{"formula": "a-InGaZnO4 (cooling rate 3 K/ps)", "case": "O atom (bonded to 1 In, 1 Ga and 1 Zn; 3.90 Å from the defect) at interstitial H (charge -1; as H on metal; nearest metals In at 1.8 Å, Zn at 1.9 Å, Zn at 2.1 Å, Zn at 2.3 Å and In at 3.2 Å)", "xc": "r²SCAN", "remark": "such values missed their lab check; a learned potential made the glass; usually not the lowest form at this charge; includes a lasting rearrangement of the glass", "nuclear quadrupole coupling constant C_Q of ¹⁷O [MHz]": 5.07, "electric field gradient asymmetry parameter": 0.52}